Simulation summary

Calculations on In3Ga9TeSe2S9 (space group P31m) with r2SCANh+D4 (remark: doubtful: it includes the strain energy of another functional's geometry) yield a mixing energy relative to InGa3SeS3 and InGa3TeS3 in the P3m1 structure of -3.192 meV atom⁻¹.